crystal & space group & method & result & expt. \\
\hline
KBr2Cl & P21/m, no. 11 & r2SCAN+rVV10 & calculated density 2.83 g/cm^3; cohesive energy 2.43 eV per atom & - \\
Re3Ru & Imm2, no. 44 & r2SCAN & calculated density 19.07 g/cm^3; energy relative to competing phases -23 meV/atom; density of states at the Fermi level 0.66 per eV per atom & - \\
B2 PdAl & Pm-3m & PBEsol & calculated density 7.87 g/cm^3; density of states at the Fermi level 0.31 per eV per atom & density 7.812 g/cm³ (cubic, phase stable above 1128 K, X-ray) \\
LiHo2In & Fm-3m, no. 225 & r2SCAN & calculated density 7.42 g/cm^3; energy relative to competing phases 8 meV/atom; density of states at the Fermi level 0.62 per eV per atom & - \\